First-principles data

At the BSE on r2SCAN level, Cu2GaBS4 in No. 82 shows a X-ray linear dichroism (XLD) at the boron K edge of 2.24 Mb.